DFT results

1. Ga-on-Al substitutional defect near the amorphous Al2O3/amorphous In3GaZn2O8 heterointerface, 5-coordinated site (all O) in amorphous Al2O3, 0.6 Å away from interface 2: hybrid DFT (HSE06) (remark: one site in one model; shallow levels aren't counted) Fermi-level-independent charge state in the band gap of amorphous In3GaZn2O8 0.00 e